Compound & Space group & Case & Method & Result \\
\hline
Cu₂CdSiTe₃S & Pc & - & r²SCAN & volume 25.6 Å³/atom \\
WSi & P2₁3 & [111] axis strained by +4.5%, remaining dimensions unchanged & TPSS & density of states within about 0.2 eV of the Fermi level 0.620 states/eV per atom \\